DFT results

Calculations on Zn7InCrSn3ON11 (Pmn21) with r²SCAN yield a net magnetic moment μ of 0.0 μB/atom.
With DD-r2SCANH with spin-orbit coupling, we obtain for tetragonal Ag2 K1 S4 Sb1 (I-42m) a DD-r2SCANH minimum direct gap minus fundamental gap of 0.82 eV.
Calculations on the (11-2) surface of KCdBSe3 (Cc) with r2SCAN+rVV10 yield a surface energy per unit area of 0.3 J m-2.
Calculations on monoclinic C5 Hf1 Ta5 (C2/m) with r²SCAN yield an E_f of -0.8 eV/atom.
Calculations on galena (PbS) with r²SCAN yield a modulus of elasticity in shear of 32 GPa and an elastic modulus of 81 GPa. As measured, PbS (Fm-3m) has a shear modulus of 33 GPa (cubic, 293 K, polycrystal average from single-crystal data) and a Young's modulus of 84 GPa (cubic, polycrystal, 293 K, isotropic average from single-crystal data).
Calculations on tetragonal Nb4 Ti1 W2 Zn1 (P4mm) with r²SCAN yield a D_calc of 10.55 g/cm3, a decomposition energy (negative if stable) of 51 meV atom⁻¹, a cohesive energy of the solid of 6.02 eV/atom and a density of states at the Fermi level of 1.05 per eV per atom.
With HSE06, we obtain for trigonal Ga1 N1 (P3m1) a calculated electronic band gap of 2.5 eV. In experiments on Ga1 N1 (P63mc), the band gap is 3.4 eV (bulk).
With linear response in r2SCAN, we obtain for ZrNbCN (P4/mmm) (spin-orbit: if heavy) an electron-phonon coupling parameter λ_el-ph of 0.92.
Calculations on tetragonal Ba1 Hf1 N2 (P4/nmm) with r²SCAN yield a cell volume per atom of 18 Å3/atom.
Calculations on orthorhombic Be1 Mg1 Si1 Te4 (P222) (temperature: 300) with Boltzmann equation in PET-MAD, on a structure that the potential relaxed and DFT didn't yield an average κ_L at 300 K (MLIP, BTE) of 7.74 W/(m·K), a lattice thermal conductivity along the most conductive direction at 300 K from the Boltzmann transport equation with a machine-learned potential of 9.38 W/(m·K), a lattice thermal conductivity along the least conductive direction at 300 K (BTE, machine-learned potential) of 4.52 W/(m·K), an anisotropy factor κ_lat(max)/κ_lat(min) at T = 300 K from the BTE with MLIP force constants of 2.07, a κ_L,avg (300 K, isotopically pure, BTE, MLIP) of 8.08 W/(m·K) and a mean relative phonon linewidth at 300 K (BTE, machine-learning potential) of 0.80 %.
Calculations on rhombohedral Ga1 In1 Mg1 O8 Zn4 (R3m) with HSE06 yield a calculated E_g^dir of 2.64 eV.
Calculations on TlY4InTe8 (R-3m) with vdW-DF3-opt2 yield a D_calc of 6.02 g/cm3, a decomposition energy (negative if stable) of 97 meV atom⁻¹ and a density of states at the Fermi level of 0.57 per eV per atom.
With r²SCAN, we obtain for wurtzite LiBr a net magnetic moment μ of 0.0 μB/atom.
With r²SCAN, we obtain for triclinic Ag3 Cu3 P2 S8 (P1) a D_calc of 4.50 g/cm3, a decomposition energy (negative if stable) of 6 meV atom⁻¹ and a cohesive energy of the solid of 3.48 eV/atom.
With r²SCAN, we obtain for tetragonal Al1 Fe4 Si3 (P4/mmm) a modulus of elasticity in shear of 159 GPa and an elastic modulus of 394 GPa.
With r²SCAN, we obtain for rhombohedral Al4 As2 Ca1 Ru1 (R-3m) a D_calc of 4.19 g/cm3, a decomposition energy (negative if stable) of 100 meV atom⁻¹, a cohesive energy of the solid of 4.29 eV/atom and a density of states at the Fermi level of 0.22 per eV per atom.